DFT results

BiIn$_2$Sb in P2$_1$/m, -0.75% (100) biaxial strain / PBEsol / mean in-plane stress, positive in tension: -0.323 GPa
C4H6Cl10Ge4 in P-1 / HSE06+D3 / mean electron effective mass: 1.45 electron masses
ScPt2Sn in Cmcm / LDA (remark: doubtful: it includes the strain energy of another functional's geometry) / formation energy: -0.93 eV per atom
Y$_4$SeO$_2$ in R$\bar{3}$m / MACE-MPA-0 (machine-learned potential) / lowest optical phonon at the zone centre (negative if imaginary): 67.83 cm⁻¹